| formula | space group | system | method | remark | result |
|---|---|---|---|---|---|
| (110)-oriented Pb$_{2}$SnS$_{3}$ surface | Pmmn | d$_{slab}$ = 11.7 Å | DFT-LDA | - | IP 4.66 eV |
| Hf$_{2}$IrCo$_{2}$ | - | film with its surfaces parallel to the (100) planes, thickness t ≈ 10 Å (ordered-cell indices) | GGA-PBEsol | - | vacuum work function 3.67 eV |
| chalcopyrite AgGaSe2 | I-42d | Cu substituting for Ga, 1 in 8 | r2SCAN+D4 | doubtful: it includes the strain energy of another functional's geometry | substitutional energy 2.18 eV |
| (100)-oriented ordered Cs$_{0.6}$Rb$_{0.4}$I surface | C2/m | d$_{slab}$ = 15.3 Å | HISS | - | calculated band gap 4.17 eV |
| UMnO$_{4}$ | Imma | - | GGA-PBEsol | - | maximum atom-resolved spin moment 4.114 μ_B |
| (001)-oriented Y$_{2}$Al surface | Pnma | d$_{slab}$ = 14.1 Å | r²SCAN | - | vacuum work function 3.38 eV |
| Zr2Zn3 | Fdd2 | (100) surface, 9.3 Å film | GGA-PBEsol | - | electronic DOS in a window of about ±0.2 eV centered on the Fermi energy 1.245 states/eV per atom |
| infinite-layer SrCuO$_{2}$ | - | $\mathrm{Al_{Cu}}$, x_Al = 12.5% | GGA-PBEsol | - | electronic DOS in a window of about ±0.4 eV centered on the Fermi energy 0.161 states/eV per atom |
| (110)-oriented Sc$_{2}$HfIr$_{3}$ surface | P4/mmm | d$_{slab}$ = 8.8 Å | GGA-PBEsol | - | vacuum work function 4.27 eV |
| (010)-oriented BiAlTe$_{3}$ surface | P2$_{1}$/m | d$_{slab}$ = 12.4 Å | GGA-PBEsol | - | conduction band minimum below the vacuum level 4.17 eV |
| Ti$_{8}$Si | I4/mmm | - | GGA-PBEsol | - | K$_{0}$ 127 GPa |
| (110)-oriented Cu$_{2}$O surface | Cmcm | d$_{slab}$ = 13.1 Å | DFT-LDA | doubtful: it includes the strain energy of another functional's geometry | surface energy per unit area 0.34 J/m2 |
| TaRuRh$_{2}$ | P4/mmm | neutral $\mathrm{Rh_{Ta}}$, 32 atoms per supercell, pure elements as reference | GGA-PBEsol | - | formation enthalpy 2.63 eV |
| (010)-oriented Na$_{2}$AgCl$_{3}$ surface | Immm | d$_{slab}$ = 11.1 Å | mBEEF | - | IP 6.12 eV |
| Rb$_{3}$LuSc$_{2}$Po$_{6}$ | C2/m | - | r2SCAN+D3(BJ)-ATM+SOC | - | calculated band gap 0.27 eV |
| Hf$_{5}$Te$_{8}$ | C2/m | - | r²SCAN | - | unit cell dimension a 13.29 Å; b 8.072 Å; c-axis length 9.596 Å; ρ 8.499 g/cm³; mean nearest-neighbour distance 2.865 Å; lattice angle β of the conventional cell 133.5 ° |